C at the Σ5 (210)[001] symmetric tilt grain boundary in fcc Rh, one solute atom per 0.81 nm² / RPBE (remark: the same calculation in r2SCAN missed its lab check) / segregation energy at the most stable site, relative to an interstitial site in bulk Rh (negative = favorable segregation) -0.89 eV
N at the coincidence interface of Rh(111) with O-terminated α-quartz SiO2(0001), one solute atom per 0.81 nm², matched at 13:4 surface cells, rotated by 13.9°, SiO2 strained by -1.5% and -1.5% / r²SCAN (remark: not checked against measurements; an idealized interface, with no sites tried inside the SiO2) / segregation energy at the most stable site, relative to an interstitial site in bulk Rh (negative = favorable segregation) -0.96 eV
N-segregated Rh(111)/TiN(001) coincidence interface, most stable interstitial site, one solute atom per 1.00 nm², matched at 16:11 surface cells, rotated by 4.3°, TiN strained by 2.4% and -0.8% / r²SCAN (remark: not checked against measurements; an idealized interface, with no sites tried inside the TiN) / E_seg vs. interstitial solute in bulk Rh (E_seg < 0: segregation favored) -0.94 eV
O-doped Rh(111)/bcc Ta(110) coincidence interface, one solute atom per 0.75 nm², matched at 6:5 surface cells, rotated by 19.5°, Ta strained by -0.4% and -2.4% / r²SCAN (remark: not checked against measurements; an idealized interface, with no sites tried inside the Ta) / segregation energy at the most stable site, relative to an interstitial site in bulk Rh (negative = favorable segregation) -4.64 eV
B at the coherent Rh(111)/Ru(0001) interface, one solute atom per 0.75 nm², matched at 1:1 surface cells, rotated by 0°, Ru strained by -0.6% and -0.6% / RPBE (remark: not checked against measurements; an idealized interface, with no sites tried inside the Ru) / segregation energy at the most stable site, relative to an interstitial site in bulk Rh (negative = favorable segregation) -0.08 eV
hydrogen at the coincidence interface joining Rh(111) to a graphene bilayer, one solute atom per 0.81 nm², matched at 13:16 surface cells, rotated by 13.9°, graphene strained by -1.6% and -1.6% / RPBE+D4 (remark: not checked against measurements; an idealized interface, with no sites tried inside the graphene) / segregation energy at the most stable site, relative to an interstitial site in bulk Rh (negative = favorable segregation) -0.59 eV
H segregant at the N-terminated Rh(111)/WC-type TaN(0001) coincidence interface, one solute atom per 1.00 nm², matched at 16:13 surface cells, rotated by 13.9°, TaN strained by 1.5% and 1.5% / GGA-PBEsol (remark: not checked against measurements; an idealized interface, with no sites tried inside the TaN) / segregation energy at the most stable site, relative to an interstitial site in bulk Rh (negative = favorable segregation) 0.01 eV